DFT results

Compound  Symmetry  Case  Theory  Remark  Result
CdBiCsTe3  Cmcm, no. 63  (100) surface plane  r2SCAN+rVV10  a learned potential puts a cut that couldn't be used 0.05 J/m² lower  semilocal ionization energy 5.01 eV; CBM depth below vacuum (semi-local functional) 3.98 eV
YRhO3  Pnma  (001) surface  r2SCAN+rVV10  -  surface formation energy 2.12 J/m²
CdLiCsTe2  I-4m2, no. 119  -  the study of doping limits (r2SCAN, against HSE06's band edges)  -  depth of the n-type pinning level below the bottom of the conduction band 0.452 eV; p-type doping limit above the VBM 0.18 eV
europium tribromide (EuBr3)  Cmcm, no. 63  -  r2SCAN+rVV10  -  layer exfoliation energy 14.8 meV/Å^2; exfoliation energy without dispersion correction 2.97 meV/Å^2
Sr2AlGe3  P3m1  (10-12) surface  DFT-r2SCAN  -  surface formation energy 0.56 J/m²
Ni3Zn2SbO8  R-3m, no. 166  -  DFT-r2SCAN  -  cell volume per atom 10.7 Å³ per atom
ZnIn2SiN4  I-42m  (102) surface  DFT-r2SCAN  -  VBM depth below vacuum 5.28 eV
Bi2Pb2Se5  P-3m1, no. 164  -  DFT-HSE06  -  calculated minimum direct band gap 0.92 eV; calculated E_gap with SO coupling 0.28 eV
Ga2Mg2S5  P-3m1, no. 164  -  DFT-HSE06  -  calculated minimum direct band gap 2.37 eV
SrS3  Pc  -  DFT-r2SCAN  -  E_f -1.20 eV atom⁻¹
Ga15AlN16  Im-3m  -  r2SCANh  -  E_f -0.27 eV atom⁻¹
BaMg8Hg15Cd8S32  I-4  (100) surface  DFT-r2SCAN  -  surface formation energy 0.90 J/m²
CoLaGe3  I4mm, no. 107  -  r2SCAN+rVV10  -  K_0 107 GPa
Be2AuTi2  P4/mbm, no. 127  (001) surface plane  DFT-PBEsol  -  surface formation energy 2.46 J/m²
ZnLa2BaS5  I4/mcm, no. 140  -  r2SCAN+rVV10  -  net magnetic moment μ 0.00 μ_B/atom
AlLa3C3  Pmma, no. 51  (210) surface plane  r2SCAN+D4  -  work function φ 2.38 eV
alpha-Sn3Co  -  -  r2SCAN+rVV10  -  largest atomic magnetic moment 0.88 μB; J_s 0.00 T; absolute DOS spin polarization at E_F 0.00 %; magnetic energy difference ΔE = E_other − E_FM (lowest-energy other order) -16 meV per magnetic atom
In2SeS2  I41md, no. 109  -  QSGW with the vertex  -  vertex-corrected QSGW band gap 3.40 eV; lowest direct QP bandgap (QSGW incl. vertex correction) 3.40 eV
Tb5Sb4Te  Immm  -  DFT-r2SCAN  -  shear elastic modulus 42 GPa; modulus of elasticity 103 GPa
Zr4ScN  C2/c, no. 15  -  DFT-r2SCAN  -  volumetric mass density 5.76 g/cm³; formation energy with respect to competing phases 63 meV atom⁻¹; cohesive energy 5.92 eV atom⁻¹; N(E_F) 0.95 per eV per atom
YRuO3  Pnma  -  DFT-r2SCAN  -  cell volume per atom 11.4 Å³ per atom
B32 GaLi  -  (111) surface plane  DFT-r2SCAN  -  r2SCAN molecular adsorption energy of NH3 -0.63 eV
NpNaO4  Cmmm, no. 65  -  DFT-r2SCAN  -  E_f -2.54 eV atom⁻¹
Co2Mn3  R-3m, no. 166  (11-20) surface plane  DFT-r2SCAN  -  work function φ 4.55 eV